DFT results

DD-PBE0 on HSE06 geometries predicts that interstitial Os in diamond cubic Si in Fd-3m (charge 0, spin 1, about Td symmetry) has a total osmium spin population of 0.70 electrons and a total silicon spin population of 1.30 electrons.